Task: estimate the PBE result for the (001) surface plane of geversite (platinum diantimonide) (t_film = 13.1 Å).
Answer: mean distance to the nearest neighbour 2.661 Å, distance between the film's outermost nuclei 11.22 Å and shortest distance between two atoms 2.644 Å

Q: What does PBE give for the Fe3Ni2(010) surface (Fmmm) (t_film = 7.6 Å)?
A: The mean distance to the nearest neighbour is 2.431 Å, the distance between the film's outermost nuclei is 5.771 Å and the shortest distance between two atoms is 2.401 Å.

Task: estimate the PBE result for an isolated sheet of Mo3SeS5.
Answer: mean distance to the nearest neighbour 2.426 Å, height between the outermost atoms 3.288 Å, lattice constant a 5.552 Å, mean distance from Se to its 3 nearest neighbours 2.542 Å and mean distance from S to its 3 nearest neighbours 2.413 Å

Task: estimate the PBEsol result for the HfTi2(100) surface (C2/m) (t_film = 7.3 Å).
Answer: mean distance to the nearest neighbour 2.783 Å, distance between the film's outermost nuclei 4.904 Å and shortest distance between two atoms 2.736 Å

Task: estimate the PBEsol result for the TiNbCN(11-20) surface (P3m1) (t_film = 4.4 Å).
Answer: mean distance to the nearest neighbour 2.026 Å, distance between the film's outermost nuclei 2.781 Å and shortest distance between two atoms 1.948 Å

Task: estimate the PBE result for the Tl2CdSnTe4(100) surface (I-42m) (t_film = 8.7 Å).
Answer: mean distance to the nearest neighbour 2.986 Å, distance between the film's outermost nuclei 7.489 Å and shortest distance between two atoms 2.780 Å

Task: estimate the PBE result for the CaFeCoP2(100) surface (I-4m2) (t_film = 5.7 Å) (remark: doubtful).
Answer: mean distance to the nearest neighbour 2.322 Å, distance between the film's outermost nuclei 4.300 Å and shortest distance between two atoms 2.110 Å

Q: What does rev-vdW-DF2 give for an isolated sheet of boron phosphide (P63/mmc) (layer number N = 1)?
A: The mean distance to the nearest neighbour is 1.853 Å, the height between the outermost atoms is 0.000 Å and the lattice constant a is 3.209 Å.

Q: What does PBE give for the (010) surface of NaCuO2 (C2/m) (8.3 Å film)?
A: The mean distance to the nearest neighbour is 1.876 Å, the distance between the film's outermost nuclei is 7.277 Å and the shortest distance between two atoms is 1.434 Å.

Q: What does PBE give for the (100) surface of PdNiSi2 (Pmn21) (10.1 Å film)?
A: The mean distance to the nearest neighbour is 2.317 Å, the distance between the film's outermost nuclei is 8.435 Å and the shortest distance between two atoms is 2.219 Å.

Task: estimate the PBE result for the iron trigallide(001) surface (P42/mnm) (t_film = 6.6 Å) (remark: doubtful).
Answer: mean distance to the nearest neighbour 2.407 Å, distance between the film's outermost nuclei 6.234 Å and shortest distance between two atoms 2.329 Å

Task: estimate the PBEsol result for the HfWC(11-20) surface (P3m1) (t_film = 7.7 Å).
Answer: mean distance to the nearest neighbour 2.099 Å, distance between the film's outermost nuclei 6.275 Å and shortest distance between two atoms 1.997 Å

Q: What does r2SCAN give for the (0001) surface of alpha-quartz SiO2 (P3221) (7.3 Å film)?
A: The mean distance to the nearest neighbour is 1.577 Å, the distance between the film's outermost nuclei is 6.481 Å and the shortest distance between two atoms is 1.513 Å.

Task: estimate the PBE result for the (110) surface of thortveitite (Sc2Si2O7) (C2/m) (10.3 Å film).
Answer: mean distance to the nearest neighbour 1.721 Å, distance between the film's outermost nuclei 9.325 Å and shortest distance between two atoms 1.622 Å

Q: What does PBEsol give for the MnCo2(0001) surface (P-3m1) (t_film = 6.0 Å) (remark: doubtful)?
A: The mean distance to the nearest neighbour is 2.360 Å, the distance between the film's outermost nuclei is 3.808 Å and the shortest distance between two atoms is 2.360 Å.

Q: What does PBE give for the (110) surface of CaCrO4 (I41/amd) (5.2 Å film) (remark: doubtful)?
A: The mean distance to the nearest neighbour is 1.768 Å, the distance between the film's outermost nuclei is 4.602 Å and the shortest distance between two atoms is 1.638 Å.